the aqueous cleavage of the Si-N bond of Si(OH)3-NHSi(OH)3 (a cluster model of silicon nitride) by H2PO4⁻, 3 further explicit waters, etchant at 1 mol/L, associative path; ωB97M-V/SMD//B3LYP-D4 (remark: this method missed its lab check); electronic energy of the entrance-channel complex relative to the separated-reactant asymptote -80.2 kJ mol⁻¹; electronic energy of the first transition state (Si-O bond formation) relative to the separated reactants -35.3 kJ mol⁻¹; adduct-intermediate electronic energy measured from the reactants at infinite separation -80.0 kJ mol⁻¹; ΔE(TS2, Si–N cleavage) relative to separated reactants -65.4 kJ mol⁻¹; electronic energy ΔE of the product complex referenced to the free reactants -113.8 kJ mol⁻¹
hydrolysis of the Ge-H bond of GeH2(GeH3)-H (a cluster model of germanium) by water assisted by H3PO4 in aqueous solution, direct reaction in 1 M etchant without forming an adduct, 3 extra explicit solvent waters; ωB97M-V/SMD//B3LYP-D4 (remark: this method missed its lab check); electronic energy of the entrance-channel complex relative to the separated-reactant asymptote -24.0 kJ mol⁻¹; relative electronic energy of the saddle point, Ge-O formation, Ge-H rupture and 2 H transfers, referenced to the infinitely separated reactants 107.6 kJ mol⁻¹; electronic energy ΔE of the product complex referenced to the free reactants -1.0 kJ mol⁻¹
rupture of the Si–N linkage of Si(NHSiH3)F2–NHSiH3 (a molecular model of silicon nitride) by H3PO4 and H3O⁺ acting together in water, 3 extra explicit H2O, [preassociated etchant] = 1 M, associative mechanism; ωB97M-V/SMD//B3LYP-D4 (remark: this method missed its lab check); electronic energy of the entrance-channel complex relative to the separated-reactant asymptote -22.7 kJ mol⁻¹; electronic energy of the first transition state (Si-O bond formation) relative to the separated reactants -18.3 kJ mol⁻¹; relative electronic energy of the first intermediate (adduct, separated reactants = 0) -68.4 kJ mol⁻¹; INT2 (adduct) electronic energy relative to infinitely separated reactants -83.4 kJ mol⁻¹; electronic energy ΔE of the product complex referenced to the free reactants -127.7 kJ mol⁻¹
the aqueous cleavage of the Ge-Ge bond of GeH2(GeH3)-GeH3 (a cluster model of germanium) by HF, 1 further explicit water, etchant at 1 mol/L, direct path with no adduct; ωB97M-V/SMD//B3LYP-D4 (remark: this method missed its lab check); electronic energy of the entrance-channel complex relative to the separated-reactant asymptote -14.3 kJ mol⁻¹; electronic energy of the transition state relative to the separated reactants (Ge-F forms, Ge-Ge breaks and H transfer) 171.3 kJ/mol; electronic energy ΔE of the product complex referenced to the free reactants -7.5 kJ mol⁻¹
Mo–N hydrolysis step in wet etching of surface-oxidized molybdenum nitride by aqueous acid (H3O⁺ on the MoO2(OH)-NHMoO2OH cluster), 3 extra explicit H2O, [etchant] = 1 M, hydrolysis pathway; ωB97M-V/SMD//B3LYP-D4 (remark: this method missed its lab check; includes the metal's uptake of water; the metal may hold too few waters; forms with a further bridge, which can be much lower, were left out); electronic energy of the entrance-channel complex relative to the separated-reactant asymptote -100.0 kJ mol⁻¹; ΔE‡ for Mo–N cleavage relative to separated reactants -66.4 kJ mol⁻¹; electronic energy ΔE of the product complex referenced to the free reactants -149.8 kJ mol⁻¹
oxidation of the Si–Ge bond in Si(OH)3-GeH3 (a cluster model of SiGe) by aqueous H2O2 in the presence of F⁻, stepwise oxidation mechanism, with 3 additional explicit waters, etchant as a preformed complex at 1 M; ωB97M-V/SMD//B3LYP-D4 (remark: this method missed its lab check); electronic energy of the entrance-channel complex relative to the separated-reactant asymptote -56.9 kJ mol⁻¹; electronic energy of the first transition state (Si-F bond formation) relative to the separated reactants -29.5 kJ mol⁻¹; relative electronic energy of the first intermediate (adduct, separated reactants = 0) -51.0 kJ mol⁻¹; ΔE(TS2, Si–Ge cleavage) relative to separated reactants -36.6 kJ mol⁻¹; electronic energy of IM2 (bond cleaved, new group attached to the centre) with respect to the isolated reactants -60.0 kJ mol⁻¹; electronic energy of the third transition state relative to the separated reactants (Ge-O forms, O-O breaks and H transfer) -2.5 kJ/mol
hydrolytic Ge–O scission in aqueous acid (H3O⁺) of the Ge(OH)F2-OSiH3 cluster representing the oxide of SiGe, 1 M etchant, 3 more waters treated explicitly, associative channel; ωB97M-V/SMD//B3LYP-D4 (remark: this method missed its lab check; probably too high, as the hydronium must stay beside the bond); electronic energy of the entrance-channel complex relative to the separated-reactant asymptote -32.4 kJ mol⁻¹; electronic energy of the first transition state (Ge-O bond formation) relative to the separated reactants -23.3 kJ mol⁻¹; relative electronic energy of the first intermediate (adduct, separated reactants = 0) -59.1 kJ mol⁻¹; electronic energy of the second saddle point (2 H transferred) relative to the separated-reactant asymptote -32.7 kJ mol⁻¹; INT2 (adduct) electronic energy relative to infinitely separated reactants -51.3 kJ mol⁻¹; third-step (H transfer) transition-state electronic energy relative to the reactants at infinite separation -34.8 kJ mol⁻¹
aqueous oxidation of the Ge-H bond of GeH2(GeH3)-H (a cluster model of germanium) by H2O2 with F⁻, 3 more explicit waters, c(etchant) = 1 mol/L, etchant preassembled, oxidation in one step; ωB97M-V/SMD//B3LYP-D4 (remark: this method missed its lab check); electronic energy of the entrance-channel complex relative to the separated-reactant asymptote -20.0 kJ mol⁻¹; electronic energy ΔE of the product complex referenced to the free reactants -396.7 kJ mol⁻¹
breaking of the Hf-O bond in a cluster model of HfO2, HfF3-OHf(OH)3, on reaction with HF2⁻ in the aqueous phase, pathway with the entering group first bound to the metal, at 1 M etchant with 3 more explicit waters; ωB97M-V/SMD//B3LYP-D4 (remark: this method missed its lab check; includes the metal's uptake of water; the metal may hold too few waters; forms with a further bridge, which can be much lower, were left out); electronic energy of the entrance-channel complex relative to the separated-reactant asymptote -184.5 kJ mol⁻¹; ΔE_elec of TS1 (Hf–F formation, H transfer) vs. separated reactants -170.0 kJ mol⁻¹; electronic energy ΔE of intermediate 1 (bond unbroken, new ligand other than H₂O on the metal centre) with respect to the free reactants -267.1 kJ mol⁻¹; ΔE_TS2 vs. isolated reactants, Hf-F formation + H transfer -225.2 kJ mol⁻¹; relative electronic energy of intermediate 2 with the bond uncleaved and a new ligand other than water at the metal center (separated reactants = 0) -296.7 kJ mol⁻¹; electronic energy of TS3 (Hf-O bond cleavage) relative to the separated reactants -245.3 kJ mol⁻¹
aqueous-phase reaction Ge(SiH3)3-OH + OH⁻ breaking the Ge-O bond (cluster model of SiGe), 1 M etchant, 3 more waters treated explicitly, associative channel; ωB97M-V/SMD//B3LYP-D4 (remark: this method missed its lab check); electronic energy of the entrance-channel complex relative to the separated-reactant asymptote -53.1 kJ mol⁻¹; ΔE_elec of TS1 (Ge–O formation, H transfer) vs. separated reactants -30.3 kJ mol⁻¹; adduct-intermediate electronic energy measured from the reactants at infinite separation -39.2 kJ mol⁻¹; relative electronic energy of transition state 2 (Ge-O scission and H transfer, separated reactants as zero) -30.4 kJ mol⁻¹; electronic energy ΔE of the product complex referenced to the free reactants -53.1 kJ mol⁻¹
the aqueous cleavage of the Si-Si bond of SiH2-Si on an edge of a ten-atom cage cut from silicon and capped with H, as on a (100) face (a cluster model of silicon) by NH2O⁻, 3 further explicit waters, etchant at 1 mol/L, associative path; ωB97M-V/SMD//B3LYP-D4 (remark: this method missed its lab check); electronic energy of the entrance-channel complex relative to the separated-reactant asymptote -39.7 kJ mol⁻¹; electronic energy of the first transition state (Si-O bond formation) relative to the separated reactants -42.7 kJ mol⁻¹; relative electronic energy of the first intermediate (adduct, separated reactants = 0) -59.0 kJ mol⁻¹; electronic energy of transition state 2, where the silicon–silicon bond breaks, relative to infinitely separated reactants -23.1 kJ mol⁻¹; electronic energy of IM2 (bond cleaved, new group attached to the centre) with respect to the isolated reactants -49.9 kJ mol⁻¹; electronic energy of the third intermediate relative to the separated reactants, with the bond broken and a new group on the center -25.7 kJ mol⁻¹
Al(OH)2(H2O)-OSi(OH)3 + HF2⁻ reaction in water (Al–O bond breaking, Al silicate cluster model), pathway with the entering group first bound to the metal, at 1 M etchant with 3 more explicit waters; ωB97M-V/SMD//B3LYP-D4 (remark: this method missed its lab check; includes the metal's uptake of water; the metal may hold too few waters; forms with a further bridge, which can be much lower, were left out); electronic energy of the entrance-channel complex relative to the separated-reactant asymptote -113.5 kJ mol⁻¹